Simulation summary

1. an O vacancy with added H near the interface of Al2O3 on GaN(0001), 1.1 Å into the amorphous Al2O3 from interface 1, the Ga face, (0001), of GaN against Al2O3: TASK (remark: one site in one model; one charge is only metastable; the passivant doesn't stay bonded at the defect; includes a wider rearrangement of the stack; the same calculation in HSE06 missed its lab check) defect transition level (+2/+1) above EV of GaN -0.72 eV
2. Ga vacancy near the interface between SiO2 and GaN(1-100), 4.3 Å inside the GaN layer from interface no. 2, 4-fold N coordination: HSE06 (remark: one site in one model; this method missed its lab check) defect transition level (0/-1) above EV of GaN 1.36 eV, Ec − E(0/-1), GaN 1.85 eV, ε(0/-1) − E_VBM, a-SiO2 2.63 eV, thermodynamic transition level (0/-1), energy below the conduction band minimum of amorphous SiO2 4.84 eV, defect transition level (-1/-2) above EV of GaN 1.87 eV, Ec − E(-1/-2), GaN 1.34 eV
3. near-interface Ga dangling bond (N3 backbonds) + SH, Si3N4 on polar GaN, 0.6 Å from the Si3N4/Ga-face GaN(0001) interface (interface 1), on the GaN side: r2SCAN (remark: one site in one model; a metastable level in HSE06; the glass itself may hold the carrier; a lower structure may be missing; a nearby site is lower; a lower state of another sort isn't counted; the same calculation in HSE06 missed its lab check) defect transition level (+1/0) above EV of GaN 0.45 eV
4. Ga vacancy near the interface between HfO2 and GaN(0001), 4.2 Å deep in GaN from interface 2, the N-polar (000-1) face of GaN in contact with HfO2, 4-fold N coordinated: r2SCAN (remark: one site in one model; the same calculation in HSE06 missed its lab check) defect transition level (-1/-2) above EV of GaN 1.13 eV, defect transition level (-2/-3) above EV of GaN 1.54 eV